Simulation summary

1. Fe3CoNi [Cmcm]: SOGGA (remark: doubtful: the cell and its end members may not have kept one structure) mixing energy relative to Fe3Co2 and Fe3Ni2 in the Fmmm structure 47.06 meV per atom